DFT results

SrMo2Si2C in P4/mmm was studied in MACE-MPA-0 (machine-learned potential), where its bulk modulus equals 136 GPa.
CdF₂I₂Rb₂ in I4/mmm, No. 139 was studied in WC, where its formation energy equals -2.03 eV per atom.